* MnGa2O4 in C2/m, (110) surface, 5.7 Å film: DFT-LDA (remark: not the ground state) total magnetic moment per atom 0.71 Bohr magnetons per atom
* MnFe2Ni in P3m1, (11-20) surface, 4.9 Å film: r2SCAN+rVV10 total magnetic moment per atom 2.67 Bohr magnetons per atom